Computed values

Calculations on Ca4HfPtO8 in No. 10 (-3% (010) biaxial strain) with DFT-r2SCAN yield a longest distance from Hf to its first shell of neighbours of 2.120 Å and a strain normal to the (010) plane of 1.676 %. Calculations on Fe6SiGe in No. 123 (FM) with PBEsol+SOC yield a density of states within about 0.2 eV of the Fermi level of 0.796 states/eV per atom, a largest spin moment on one atom of 2.544 μB and a largest orbital moment on one atom, in size of 0.049 μB.